Simulation summary

SevenNet-l3i5 (machine-learned potential) gives AsCaFe<sub>2</sub>P [I4mm] an elastic stiffness constant C<sub>44</sub> of 43.24 GPa, a Voigt-Reuss-Hill Poisson ratio ν<sub>VRH</sub> of 0.284, a polycrystalline longitudinal sound velocity of 5.177 km s⁻¹, a polycrystalline transverse sound velocity of 2.845 km s⁻¹ and a θ<sub>D</sub> from the mean sound velocity of 376.2 K.